Calculated properties

Within PBEsol, a substitutional Zn impurity at the Mg site (Zn_{Mg}) in Mg₃Rh₃Ge in No. 166 (on 1 of 12 sublattice sites) is found to have a substitutional energy of 0.11 eV.

Within mBEEF, Ta substituting for Ti in TiS in P63/mmc (1 in 18) (remark: doubtful: it includes the strain energy of another functional's geometry) is found to have a substitutional energy of 1.48 eV.

C substituting for N (site 1 of 3) in YScN2 in C2 (1 in 24) was studied in PBEsol, where its substitutional energy equals 4.10 eV.

Pt substituting for Ni (4-fold site) in Ni5B3 in Fmmm (1 in 20) was studied in HSE06, where its substitutional energy equals 0.90 eV.

Within r2SCAN+rVV10, a substitutional Nb impurity at the Ta site (Nb_{Ta}) in CuTa₂O₆ in No. 44 (on 1 of 8 sublattice sites) (remark: doubtful: it includes the strain energy of another functional's geometry) is found to have a substitutional energy of 0.74 eV.

Within PBEsol, a substitutional Si impurity at the As site (Si_{As}) (site 2 of 2) in Ga₇PAs₂Sb₄ in No. 8 (on 1 of 6 sublattice sites) is found to have a substitutional energy of 0.95 eV.

Within LDA, a substitutional Sn impurity at the Sb site (Sn_{Sb}) (next to 1 Ga and 3 In) in In₂Ga₄AlSb₇ in No. 44 (on 1 of 14 sublattice sites) (remark: doubtful: it includes the strain energy of another functional's geometry) is found to have a substitutional energy of 0.57 eV.

A substitutional Re impurity at the Nb site (Re_{Nb}) in Nb₃Ir in No. 223 (on 1 of 24 sublattice sites) was studied in r2SCAN-L (remark: doubtful: it includes the strain energy of another functional's geometry), where its substitutional energy equals 0.50 eV.

Within HSE06, P substituting for Se in Pb2SeTe in Pmm2 (1 in 8) (remark: doubtful: it includes the strain energy of another functional's geometry) is found to have a substitutional energy of 2.27 eV.

Within r2SCAN, S substituting for As (site 4 of 4) in Ga5Al2As4Sb3 in Cm (1 in 12) (remark: doubtful) is found to have a substitutional energy of 0.22 eV.

Ti substituting for Nb in LiNbTe2 in P63/mmc (1 in 8) was studied in PBEsol, where its substitutional energy equals -0.47 eV.

A substitutional Ge impurity at the Mg site (Ge_{Mg}) in orthorhombic MgSiO₃ perovskite (on 1 of 8 sublattice sites) was studied in HSE06, where its substitutional energy equals 6.03 eV.